DFT results

| compound | symmetry | system | functional | remark | result |
|---|---|---|---|---|---|
| monoclinic Nb2Zr3CN4 | #8 | neutral carbon-on-nitrogen antisite defect (site 1 of 4), 30-site supercell | DFT-PBEsol | - | density of states within about 0.4 eV of the Fermi level 0.345 states/eV per atom |
| hexagonal Al9Ir2Ca | #191 | copper at the iridium position, 25% Cu doping | DFT-PBEsol | - | density of states within about 0.4 eV of the Fermi level 0.269 states/eV per atom |
| tetragonal NiCu2AsS4 | #121 | cadmium at the nickel position, substitution level 1/4 | vdW-DF3-opt2 | - | density of states within about 0.4 eV of the Fermi level 0.459 states/eV per atom |
| PtNi3GeSi3 | R3 | neutral Ge vacancy, 32-atom cell | r2SCAN+SOC | - | density of states within about 0.4 eV of the Fermi level 0.328 states/eV per atom |
| GeSi5C6 | Cm | Al substituting for Si (site 4 of 5), 10% Al | HSE06+D3(BJ) | - | density of states within about 0.4 eV of the Fermi level 0.037 states/eV per atom |
| trigonal TaSi2 | #151 | palladium at the tantalum position, substitution level 1/9 | optB88-vdW | - | density of states within about 0.4 eV of the Fermi level 0.305 states/eV per atom |
| tetragonal Zr5Te4 | #87 | sodium at the zirconium position (12-fold site), substitution level 1/15 | DFT-r2SCAN | - | density of states within about 0.4 eV of the Fermi level 0.596 states/eV per atom |
| cubic AlV15 | #221 | neutral boron interstitial defect, 32-site supercell | DFT (LDA) | - | density of states within about 0.4 eV of the Fermi level 1.273 states/eV per atom |
| tetragonal In2AuPd9 | #123 | - | DFT-PBEsol | - | density of states within about 0.4 eV of the Fermi level 0.838 states/eV per atom |
| tetragonal HfSc4Mg3 | #123 | - | r2SCAN+D3(BJ)-ATM | - | density of states within about 0.4 eV of the Fermi level 0.988 states/eV per atom |
| triclinic Ti10ON | #2 | - | HSE12 | - | density of states within about 0.4 eV of the Fermi level 0.391 states/eV per atom |
| tetragonal ZnAgHf | #129 | neutral silver-on-hafnium antisite defect, 24-site supercell | DFT-r2SCAN | - | density of states within about 0.4 eV of the Fermi level 0.502 states/eV per atom |
| tetragonal Cu2TiSb | #123 | - | DFT-HSE06 | - | density of states within about 0.4 eV of the Fermi level 0.350 states/eV per atom |
| trigonal CuPt2 | #156 | - | DFT-PBEsol | - | density of states within about 0.4 eV of the Fermi level 0.830 states/eV per atom |
| Ti2Rh | Cmcm | - | r2SCAN+SOC | - | density of states within about 0.4 eV of the Fermi level 0.862 states/eV per atom |
| hexagonal Ga2Pd3Ba | #191 | aluminum at the gallium position, substitution level 1/12 | vdW-DF2 | - | density of states within about 0.4 eV of the Fermi level 0.341 states/eV per atom |
| monoclinic Cu2Ag3La2 | #12 | lead at the silver position (11-fold site), substitution level 1/12 | rVV10 | - | density of states within about 0.4 eV of the Fermi level 0.615 states/eV per atom |
| tetragonal Bi3Hf2Cu | #115 | arsenic at the bismuth position (8-fold site), substitution level 1/12 | DFT-HSE06 | - | density of states within about 0.4 eV of the Fermi level 0.397 states/eV per atom |
| A15 PdV3 | - | tin at the vanadium position, substitution level 1/24 | HISS | doubtful: the cells may differ in a second way, such as a distortion that only some of them made, so their differences needn't come from the stated change | density of states within about 0.4 eV of the Fermi level 0.540 states/eV per atom |
| orthorhombic Ni3RhFe4 | #51 | cobalt at the nickel position (site 3 of 3), substitution level 1/12 | DFT-PBEsol | - | density of states within about 0.4 eV of the Fermi level 1.189 states/eV per atom; spin polarisation near the Fermi level -9.42 %; net spin moment of the cell 50.64 μB; largest spin moment on one atom 2.604 μB |
| monoclinic In3Zn2La2 | #11 | neutral indium vacancy (6-fold site), 28-site supercell | DFT-r2SCAN | - | density of states within about 0.4 eV of the Fermi level 0.469 states/eV per atom |
| orthorhombic GaAlFe3Re3 | #69 | - | DFT-r2SCAN | - | density of states within about 0.4 eV of the Fermi level 0.675 states/eV per atom; spin polarisation near the Fermi level -9.88 %; largest spin moment on one atom 2.857 μB |
| hexagonal Zr7Hf2 | #189 | niobium at the zirconium position (11-fold site), substitution level 1/21 | HISS | - | density of states within about 0.4 eV of the Fermi level 0.768 states/eV per atom |
| rhombohedral NiCoY2O6 | #148 | - | DFT-PBEsol | doubtful: the moment doesn't fit the electron count, so bands are partly filled on this k-mesh | density of states within about 0.4 eV of the Fermi level 0.569 states/eV per atom; spin polarisation near the Fermi level -13.61 %; largest spin moment on one atom 0.595 μB |